DFT results

rev-vdW-DF2 gives Ir(100) with adsorbed MeCpH (MeCpH: 1-methylcyclopentadiene) a smallest bond length between C of the adsorbate and Ir of the surface of 2.14 angstrom and a maximum C-C bond length within the adsorbate of 1.53 angstrom.